First-principles data

Zr-Fe-Cu compound Zr3Fe2Cu in #123 by SCAN+rVV10 -> density of states within about 0.2 eV of the Fermi level 0.526 states/eV per atom
Pt6Ge3Si in C2/m, Au substituting for Pt (next to 3 Ge, 5 Pt and 2 Si), 1 in 18 by DFT-LDA -> density of states within about 0.4 eV of the Fermi level 0.349 states/eV per atom
manganese nickel oxide Mn2NiO8 in #147 by DFT-LDA (remark: doubtful: the gap is so narrow that the bands may be inverted) -> hole mass (harmonic mean over directions) 1.468 m_e
disilicon dinitride oxide in #36, Na dopant on a Si site (Na_Si), 1 in 12 by MS-B86bl (remark: doubtful: it includes the strain energy of another functional's geometry) -> substitution energy 9.0 eV
Ga-Sn-Bi compound Ga2Sn2Bi in #139, (101)-oriented surface, 3.8 Å film by DFT (PBEsol) -> surface energy 0.6 J/m²
SrMg5 in P6/mmm by TM -> density of states within about 0.4 eV of the Fermi level 0.590 states/eV per atom
lithium azide (LiN3) in #12, (010)-oriented surface, 6.6 Å film by HSE06 hybrid DFT -> electron affinity 1.2 eV
Cr3Si-type PtNb3 by r²SCAN+SOC -> density of states within about 0.4 eV of the Fermi level 1.053 states/eV per atom
WP4 in C2/c, (001) surface, 10.9 Å film by rMS-RPBEl -> density of states within about 0.2 eV of the Fermi level 0.328 states/eV per atom
yttrium carbide Y3C2 in #164, (11-20)-oriented surface, 3.6 Å film by SG4 -> density of states within about 0.2 eV of the Fermi level 0.466 states/eV per atom
Ca4Pt3 in R-3m, neutral Ca vacancy (5-fold site), 28-atom cell, Pt-rich by r2SCAN meta-GGA -> formation energy 0.6 eV
CdPb3SSe3 in #44, freestanding sheet, 2 layers by HLE17 (remark: doubtful) -> ionization energy 5.7 eV
Ti-Ir compound TiIr2 in #65 by optB88-vdW (remark: doubtful: it includes the strain energy of another functional's geometry) -> formation energy -0.8 eV per atom
Ga2Cu2Te3S in #5 by WC (remark: doubtful: it includes the strain energy of another functional's geometry) -> energy of mixing from CuGaTe2 and CuGaS2 in the I-42d structure 23.49 meV/atom
tantalum selenide Ta2Se9 in #2, neutral Se vacancy (V_Se) (site 7 of 9), 44-atom cell, Ta-rich by vdW-DF2 (remark: doubtful: it includes the strain energy of another functional's geometry) -> formation energy -0.3 eV
Sr-Ca-Pb compound SrCaPb in #62, Sn dopant on a Pb site (Sn_Pb), 1 in 8 by r2SCAN meta-GGA -> theoretical widest gap near the Fermi level 0.600 eV, theoretical gap between filled and empty levels 0.600 eV
La-Au compound LaAu5 in #191, Ta dopant on a La site (Ta_La), 1 in 6 by SOGGA -> density of states within about 0.4 eV of the Fermi level 0.519 states/eV per atom
Fe2Al in I4/mmm, (110) surface, 10.1 Å film by HISS -> work function 4.4 eV
SrLi2AlSe4 in I222 by HSE06 hybrid DFT -> theoretical band gap 0.0 eV
Sc5AlN6 in P-3m1, Y substituting for Sc (site 3 of 3), 1 in 20 by vdW-DF3-opt1 (remark: doubtful: it includes the strain energy of another functional's geometry) -> substitution energy 1.2 eV
nickel dicyanamide in #136, Sb dopant on a Ni site (Sb_Ni), 1 in 4 by HSE06 hybrid DFT (remark: doubtful: it includes the strain energy of another functional's geometry) -> substitution energy 4.7 eV
Au-Ag-In compound Au6AgIn3 in #11 by DFT (PBEsol) -> shortest distance between two atoms 2.730 Å
Sr-Mg-Zn compound Sr4Mg3Zn2 in #12, (110)-oriented surface, 17.0 Å film by r²SCAN+rVV10 -> work function 2.6 eV
BaMg2As2 in I4/mmm, (100) surface, 4.3 Å film by r2SCAN meta-GGA -> theoretical band gap 1.5 eV